Crystal & System & Method & Remark & ⁷¹Ga quadrupole coupling constant (C_Q) [MHz] \\
\hline
a-InGaZnO$_{4}$ at a low density of 4.75 g/cm³ & Ga atom (bonded to 5 O at 1.82 to 2.08 Å), melt-quench model no. 4, without defects & r2SCAN with semicore states & such values missed their lab check; a learned potential made the glass & -19.9 \\